DFT results

* Ca4Po3Te (space group Pm-3m): DFT-PBEsol (remark: doubtful) mean electronic relative permittivity 7.683, long-wavelength refractive index (mean over directions) 2.772
* VScP2O8 (space group No. 12), neutral point defect Vac_O (site 2 of 3), 36-atom cell, μi = μi(pure element): r2SCAN+D3(BJ) defect formation energy 4.7 eV
* HfMo2Ga2 (space group P4/mbm): DFT-PBEsol (remark: without LO-TO splitting) top optical phonon 311 cm-1
* CuInTe2 (copper indium ditelluride) (space group No. 122): optB86b-vdW calculated gap between filled and empty levels 0.028 eV